Calculations on Ir4 Sc1 Sr1 [F-43m] with PET-OMat-S (machine-learned potential) yield a longitudinal wave velocity of the polycrystalline aggregate of 4.155 km/s, a transverse elastic wave velocity in the polycrystal of 1.838 km/s and a Debye temperature derived from elastic moduli of 235.1 K.

Calculations on In4AlAs5 [I-4m2] with GW (G₀W₀@r²SCAN) yield a calculated bandgap energy of 0.79 eV.

With PET-MAD-S 1.6 (machine-learned potential), we obtain for Ag1 In1 O8 Te2 [C2/m] (under biaxial strain of -1.5% in the (001) plane) a strain energy Es of 1.782 meV per atom and a mean in-plane normal stress in the tension-positive convention of -1.132 GPa.

With PET-MAD-S 1.6 (machine-learned potential), we obtain for Al5 Cu1 Y3 [P-62m] a softest optical mode frequency at q = 0 (negative if unstable) of 112.9 cm⁻¹.